According to r2SCAN, orthorhombic Fe2Pt7 in Fmmm has a polycrystalline P-wave velocity of 4.413 km/s, a transverse wave speed c_T in a polycrystalline solid of 2.158 km/s and a θ_D from elastic constants of 294.1 K.

According to PBEsol, tetragonal MnFe2Ni in P4/mmm (remark: doubtful) has a polycrystalline P-wave velocity of 6.525 km/s, a transverse wave speed c_T in a polycrystalline solid of 3.777 km/s and a θ_D from elastic constants of 570.0 K.

According to BEEF-vdW, cubic Ba2CdSeO6 in Fm-3m has a polycrystalline P-wave velocity of 5.305 km/s, a transverse wave speed c_T in a polycrystalline solid of 2.958 km/s and a θ_D from elastic constants of 403.5 K.

According to MACE-MPA-0 (machine-learned potential), cubic LiMgPdPb in F-43m has a polycrystalline P-wave velocity of 3.372 km/s, a transverse wave speed c_T in a polycrystalline solid of 1.779 km/s and a θ_D from elastic constants of 224.5 K.